DFT results

V₂TiSiC₄ (space group P3m1) / HSE / C33: 347.7 GPa / C44: 64.35 GPa / isotropic Poisson ratio (VRH): 0.322 / aggregate compressional wave velocity VP: 8.887 km s⁻¹ / polycrystalline transverse sound velocity: 4.551 km s⁻¹ / elastic Debye temperature θD: 675.5 K
cesium zinc phosphide Cs₄ZnP₂ (space group R3̄m), +1.6% biaxial strain in the (0001) plane, other dimensions held / GGA-PBEsol / lowest ω_opt(Γ) (< 0 if imaginary): 31.17 cm⁻¹
CaPbSO6 (space group P312) / GGA-PBEsol (remark: without LO-TO splitting) / maximum zone-center phonon frequency (no LO-TO splitting): 695 cm⁻¹
sodium lithium bismuth bromide NaLi₂BiBr₆ (space group R3̄), +2.25% biaxial strain in the (0001) plane, other dimensions held / PBEsol+D3 / E_strained − E_unstrained: 4.500 meV per atom / average in-plane stress (tensile positive): 1.102 GPa
Li₂TlSbO₄ (space group I4̄2m) / r²SCAN+D4 / cell volume per atom: 14.2 Å³/atom
Sn₃SiO₈ (space group C2) / vdW-DF-C09 (remark: doubtful: it includes the strain energy of another functional's geometry) / energy relative to the composition-weighted average of SnO₂ and SiO₂ in their I4̄ forms: 3.830 meV per atom
alpha-WP₂, +1.5% uniaxial strain along [100] / PET-MAD-S 1.6 (machine-learned potential) / lowest ω_opt(Γ) (< 0 if imaginary): 130.4 cm⁻¹
Ta3Fe3Ni3AlGa2 (space group Imm2) / r²SCAN / cell volume per atom: 13.1 Å³/atom